Simulation summary

α-SnO (P4/nmm), interstitial Ag | r2SCAN+rVV10 | Bader charge on Ag for defect charge state q = +1 -0.18 e
AgCl(100), top Ag atom (originally bonded to 4 Cl) carrying 2 NH3, 1.81 nm² cell | r2SCAN+rVV10 (remark: a state is an ion pair, not a neutral adsorbed molecule; a state may be metastable; the whole slab distorted, so it may not be the real surface) | Bader partial charge on the silver atom 0.53 e | total net charge on the ligands (Bader) 0.32 e | outward atomic displacement of Ag 2.40 Å | number of bonds anchoring the silver atom to the surface that remain 0.0
alpha-germanium telluride (R3m, no. 160), Ag atom occupying a Ge lattice site | r2SCAN+rVV10 | Bader charge on Ag for defect charge state q = -1 0.19 e
B3 aluminum arsenide, Ag atom occupying an Al lattice site | DFT-r2SCAN | Bader charge on Ag for defect charge state q = 0 0.12 e | Bader charge on Ag for defect charge state q = -2 0.05 e